Calculated properties

α-Ga2O3 (R-3c) with Mo on 3.12% of the Ga sites (1.3×10²¹ cm⁻³), periodic array of neutral dopants, at the undoped r2SCAN lattice, no spin-orbit coupling / TASK on r2SCAN geometries (remark: not checked against measurements) / theoretical average majority-spin Mo d-level energy in the gap above the valence-band edge: 2.99 eV / theoretical minimum energy of the spin-majority Mo d level in the band gap, measured from the valence band maximum: 2.95 eV / theoretical upper edge of the majority-spin Mo d in-gap level relative to the VBM: 3.06 eV / electron filling of the spin-majority Mo d-derived gap level: 100 % / Mo contribution to the Mo d level within the band gap, majority-spin channel: 79 %